Within r²SCAN on HSE06 geometries, Nb$_{\mathrm{Zr}}$–Ga$_{\mathrm{Zr}}$ in baddeleyite (zirconium(IV) oxide) (charge -1, spin 1/2, about C1 symmetry, nucleus: O with 1 Nb at 2.00 Å and 2 Zr at 2.10 to 2.14 Å, 2.0 Å from the atom with the most spin) (remark: in a test radical the isotropic part was over 25% off the all-electron value) is found to have an isotropic ¹⁷O hyperfine constant A$_{iso}$ of 0.91 MHz and an anisotropic ¹⁷O hyperfine coupling constant b (A∥ = a + 2b) of -3.33 MHz.